First-principles data

Q: What does DFT-r2SCAN give for Hf_Ti-doped TiO₂ anatase (I41/amd) at 3.12% Ti-site occupancy (9.1×10^20 cm^-3) (periodic array of neutral dopants, at the undoped r2SCAN lattice, site symmetry -42m) (remark: not checked against measurements)?
A: The mean bond distance between the hafnium atom and its first neighbours is 2.035 angstrom, the shortest Hf nearest-neighbor distance is 2.011 angstrom, the longest first-neighbour distance around the hafnium atom is 2.084 angstrom, the displacement of the Hf atom from its ideal lattice site is 0.00 angstrom and the average first-nearest-neighbor (1NN) distance at the host site prior to substitution is 1.951 angstrom.